At the HSE06 level, substitutional As neighboring substitutional Pt in Si (charge 0, spin 1/2, about Cs symmetry, nucleus: Si with 4 Si at 2.35 to 2.36 Å, 5.95 Å from the atom with the most spin, mean of 2 alike) (remark: the isotropic part lacks core polarization) shows an isotropic hyperfine constant a(²⁹Si) of -30.6 MHz and an A_dip(²⁹Si) (A∥ = A_iso + 2A_dip) of -4.36 MHz.

According to HSE06, Mg on Si's site next to a vacancy of C in 4H-SiC [P63mc] (4H polytype, charge -1, spin 1/2, on the hexagonal site of C and the quasi-cubic site of Si, about Cs symmetry, nucleus: Si with 3 C at 1.87 to 1.91 Å, 3.2 Å from the atom with the most spin, mean of 2 alike) (remark: the isotropic part lacks core polarization) has an isotropic hyperfine constant a(²⁹Si) of -64.5 MHz and an A_dip(²⁹Si) (A∥ = A_iso + 2A_dip) of -9.54 MHz.

At the r²SCAN on HSE06 geometries level, a Pt-for-Si substitution in quartz (SiO2) [P3_221] (charge +1, spin 1/2, about C2 symmetry, nucleus: Si with 4 O at 1.59 to 1.68 Å, 3.13 Å from the atom with the most spin, mean of 2 alike) (remark: the ground state is unsure; the isotropic part lacks core polarization) shows an isotropic hyperfine constant a(²⁹Si) of 2.12 MHz and an A_dip(²⁹Si) (A∥ = A_iso + 2A_dip) of -0.29 MHz.